| crystal | space group | system | method | remark | result |
|---|---|---|---|---|---|
| aqueous conversion of [Hf(C9H6NO)(OH)3(H2O)] (distorted octahedral, singlet, ligand bound by 1 phenolic O and 1 ring N) to [Hf(C9H6NO)(OH)3(H2O)2] (octahedral, singlet, ligand bound by 1 phenolic O) | - | balanced by liquid water; ligand, in any protonation state: 8-hydroxyquinolinate | LC-ωPBE-D3(BJ)/SMD//B3LYP-D4 with no outer waters | not checked against measurements | standard Gibbs energy change at 25 °C 22.8 kJ/mol |
| one germanium atom incorporated on the titanium sublattice of TiSi at 0.4 Å below the Si/Ti-terminated (210) face | - | lattice constants b < c < a | rev-vdW-DF2 | this method missed its lab check on pure metals | substitution energy (Ge taken from solid Ge, Ti returned to solid Ti) 1.97 eV; segregation energy (from the like site 5.1 Å deep, negative if this site is favored) -2.10 eV |
| amorphous gallium zinc oxide with an atomic Ga:Zn ratio of 1:1 | - | O atom (bonded to 2 Ga and 2 Zn; 3.61 Å from the defect) at interstitial H (charge +1; as a hydroxyl; nearest metals Ga at 2.4 Å, Zn at 2.6 Å, Zn at 2.6 Å, Ga at 2.6 Å and Zn at 2.7 Å) | r²SCAN | such values missed their lab check; a learned potential made the glass | quadrupole coupling C_Q of ¹⁷O 4.79 MHz; field-gradient asymmetry η 0.56 |
| otherwise H-covered Si(110) | - | band of the Si-H stretch of SiH bonded to three Si (one mode per cell) at the reacting site after the step Cl* + H* → HCl(g) (at two top atoms that face each other across a trough (Ge-Cl and Ge-H)), 1.3 nm² cell | PBEsol | the product may have lower forms | harmonic wavenumber 2084 cm-1 |
| gaseous C6HF5 | - | name: pentafluorobenzene | G0W0@ωB97X-D3(BJ)//ωB97X-D3(BJ) | - | binding energy of occupied level 1 (counted from the highest, with levels of like energy grouped) 9.9 eV; binding energy of occupied level 2 (counted from the highest, with levels of like energy grouped) 10.2 eV; binding energy of occupied level 3 (counted from the highest, with levels of like energy grouped) 13.1 eV; binding energy of occupied level 4 (counted from the highest, with levels of like energy grouped) 14.2 eV; binding energy of occupied level 5 (counted from the highest, with levels of like energy grouped) 14.5 eV; binding energy of occupied level 6 (counted from the highest, with levels of like energy grouped) 15.1 eV |
| SiH(NMe2)3 adsorbed on fluorinated bixbyite In2O3(111), with 3.4 bridging F per nm² | - | coverage 0.56 per nm², intact | ωB97M-V//r2SCAN+rVV10 | not checked against measurements; at best metastable, as a reacted form is lower in r2SCAN+rVV10; a bond of the surface opens | adsorption energy (negative if bound) -1.94 eV |
| ordered Hf0.5Zr0.5O2 | Pc, no. 7 | (W_Hf + H_i) complex, total spin moment of 1 μB in the -2 charge state and 0 μB in the -3 charge state, with a metastable structure in the -2 charge state | HSE06 + one-dimensional multiphonon theory | such values missed their lab check badly, and real capture can be far faster | direct multiphonon capture cross-section at 300 K (electron capture at charge -2) 5.6e-18 cm²; direct multiphonon capture cross-section at 150 K (electron capture at charge -2) 6e-19 cm²; direct multiphonon capture cross-section at 450 K (electron capture at charge -2) 1.4e-17 cm²; direct multiphonon capture coefficient at 300 K (electron capture at charge -2) 4.8e-11 cm³/s; activation energy of the capture cross-section near 300 K (electron capture at charge -2) 0.07 eV |
| dissociation of adsorbed CH3CH(CH3)OH into adsorbed CH3C(CH3)OH and H on (CH3)3CN-precovered Mo(110) (2.9 (CH3)3CN per nm²) | - | in-plane cell area 1.75 nm² | harmonic transition-state theory on rev-vdW-DF2 | this method missed its lab check on clean surfaces' barriers; may be too fast, as any rise to the separated fragments isn't counted | log10 of the forward rate constant in s⁻¹ (200 °C) -0.3; log10 of the forward rate constant in s⁻¹ (300 °C) 1.9; log10 of the forward rate constant in s⁻¹ (400 °C) 3.4; log10 of the reaction probability per collision from the gas (300 °C, if the layer doesn't block it) -11.4 |
| gas-phase protolysis Pt(CH3)CpCl2 + HCl → PtCpCl3 + CH4 | - | - | transition-state theory with Eckart tunneling on PBE0-D3(BJ)//ωB97X-D3(BJ) | the same calculation in ωB97M-V missed its lab check on rates | log10 of the rate constant in cm³ molecule⁻¹ s⁻¹ (100 °C, high-pressure limit) -34.9; log10 of the rate constant in cm³ molecule⁻¹ s⁻¹ (200 °C, high-pressure limit) -30.2; log10 of the rate constant in cm³ molecule⁻¹ s⁻¹ (300 °C, high-pressure limit) -27.1; log10 of the rate constant in cm³ molecule⁻¹ s⁻¹ (400 °C, high-pressure limit) -24.9 |
| hafnon (hafnium(IV) silicate) | - | (Al_Si + La_Hf) complex, charge -1, spin 1/2, about C1 symmetry, nucleus: La with 8 O at 2.30 to 2.48 Å, part of the defect, 4.8 Å from the atom with the most spin | DD-PBE0 on HSE06 geometries | - | net spin on the atom (in its Voronoi cell) 0.006 electrons |
| zircon (ZrSiO4) | - | (La_Zr + N_O) complex, energetically preferred configuration in each charge state | r²SCAN | the pair may not be bound; not checked against measurements | transition level above valence band (-1/-2) 2.12 eV; pressure coefficient of the transition level's height above the valence band (-1/-2) 12 meV/GPa; pressure coefficient of the transition level's depth below the conduction band (-1/-2) 16 meV/GPa |
| heavily oxygen-doped BP (F-43m, 1.3×10²¹ dopant atoms/cm³ on 3.12% of the phosphorus sites) | - | periodic doping, neutral charge state, lattice vectors held at pristine r2SCAN values, 3m symmetry at the dopant, SOC off | TASK on r2SCAN geometries | not checked against measurements; other states lie between the host-like edges | calculated gap between the doped cell's filled and empty bands (at the sampled k-points) 0.678 eV |
| reaction Co(tmeda)Cl2* + Si(CH3)3* → Co(tmeda)Cl* + SiCl(CH3)3* on Co(0001) | - | tmeda: tetramethylethylenediamine | harmonic transition-state theory on optB88-vdW//rev-vdW-DF2 | the same calculation in rev-vdW-DF2 missed its lab check on barriers; a bond is so stretched that an adsorbate may be little more than its pieces; the barrier may be far too high, as the path may not begin at the reactant's lowest pose; the path may not begin at the reactant's pose; only an estimate, as no saddle converged | log10 of the forward rate constant in s⁻¹ (200 °C, per site at unit coverages) -5.6; log10 of the forward rate constant in s⁻¹ (300 °C, per site at unit coverages) -2.3; log10 of the forward rate constant in s⁻¹ (400 °C, per site at unit coverages) 0.1 |
| interstitial H in the Si3N4/Si(111) interface region | - | z = 0.6 Å into a-Si3N4 (z = 0 at interface 1), nearest bonded atoms 1 N at q = +1 and 1 Si at q = -1 | TASK | one site in one model; one charge is only metastable; its depth differs with its charge; the same calculation in HSE06 missed its lab check | transition level above valence band of Si (+1/-1) 1.39 eV |
| amorphous mixed oxide of indium, gallium and zinc in the atomic proportions 1:1:4 | - | O atom (bonded to 1 Ga and 3 Zn; 3.12 Å from the defect) at an O vacancy (charge 0; the missing O was bonded to 1 In and 3 Zn; nearest metals Zn at 1.5 Å, Zn at 1.6 Å, Zn at 1.6 Å, In at 2.4 Å and Zn at 3.6 Å) | r²SCAN | not checked against measurements; a learned potential made the glass; with the core hole its sign may differ | initial-state O 1s binding-energy shift (relative to its element's mean in the defect-free film) 0.34 eV; initial-state O 1s binding-energy shift (relative to the same atom without the defect) 0.02 eV |
| zinc-blende gallium monoarsenide | F-43m, no. 216 | (N_As + H_i) complex, total spin moment of 1 μB in the 0 charge state and 0 μB in the -1 charge state, with a metastable structure in the 0 charge state | HSE06 | - | mass-weighted displacement ΔQ between the charge states (0/-1) 11.35 amu^½ Å; largest displacement of an atom between the charge states (0/-1) 1.15 Å |